{"compound": "monoclinic WSMoO9", "space_group": "P2/m", "method": "PBE", "remark": "doubtful", "density of states within about 0.4 eV of the Fermi level [states/eV per atom]": 0.219}
{"compound": "NbSSe", "system": "2D slab, +0.75% uniaxial strain in its plane, at right angles to a shortest lattice vector", "method": "PBE", "remark": "doubtful", "work function [eV]": 5.63}